DFT results

gaseous ZrCl3(dmae)⁺, doublet, rearranged, cation of: trichloro(2-dimethylaminoethoxo)zirconium
functional: ωB97X-D3(BJ)
minimum Zr-Cl distance: 2.309 Å
Zr-O internuclear distance: 1.899 Å
Zr-N internuclear distance: 3.947 Å